an extra Mo atom in amorphous GeSe (charge +2, Fermi level at mid-gap, mean over cells' lowest sites) was studied in r²SCAN+rVV10 on r²SCAN geometries (remark: not checked against measurements; a learned potential made the glass), where its E_sol (ref. bulk Mo) equals 0.69 eV and its solution energy (atomic Mo reference) equals -5.30 eV.